Computed values

Crystal, Space group, Case, Method, Result
FeTc3O12, R3c, -, r2SCAN, average Bader volume of Fe 7.4 Å³; average Bader volume of Tc 11.3 Å³; average Bader volume of O 17.9 Å³
ScNiIn5, P4/mmm, -, r2SCAN, interband ε2 at 0.5 eV 37; interband ε2 at 0.75 eV 35; interband ε2 at 1 eV 34; interband ε2 at 1.25 eV 33; interband ε2 at 1.5 eV 34; interband ε2 at 2 eV 30
Lu5Ir4Ge10, "P4/mbm, No. 127", Ir-193 Mossbauer data, r2SCAN, δ(Ir) relative to metallic Ir -0.03 mm/s
Pr2Mn2O3Se2, "I4/mmm, No. 139", -, r2SCAN, me* (∥ ab) 0.65 m₀; electron effective mass me* along the c direction 2.3 m₀